Task: estimate the DFT (PBEsol) result for the (010) orthorhombic titanium niobium germanide TiNbGe2 surface in Cmmm (9.4-Å-thick slab).
Answer: electronic DOS in a window of about ±0.2 eV centered on the Fermi energy 0.683 states/eV per atom

Task: estimate the SCAN result for Eu2HgCd in I4/mmm.
Answer: magnetic moment 3.58 μB per atom